Computed values

[HSE06 on r2SCAN geometries] amorphous InGaZnO4, O atom (bonded to 1 Ga and 2 Zn; 3.14 Å from the defect) at interstitial H (charge +1; as a hydroxyl; nearest metals Zn at 2.5 Å, Zn at 2.5 Å, In at 2.6 Å, Zn at 2.7 Å and Ga at 3.1 Å) (remark: such values missed their lab check; a learned potential made the glass; includes a lasting rearrangement of the glass): ¹⁷O quadrupole coupling C_Q (eQV_zz/h) = 5.15 MHz